Task: estimate the rev-vdW-DF2 result for atomic Cl adsorbed on Mo(321).
Answer: shortest Cl–Mo bond length between adsorbate and surface 2.46 Å

Q: What does r2SCAN+rVV10 give for HCl(ads) on bare β-phase Mo2N(001) (coverage 0.69 per nm², intact) (remark: the surface is metastable, as it has a lower form; at best metastable, as a reacted form is lower in r2SCAN+rVV10)?
A: The shortest bond from adsorbate Cl to surface Mo is 2.72 Å and the largest-magnitude change in Cl-H bond length on adsorption (signed) is 0.018 Å.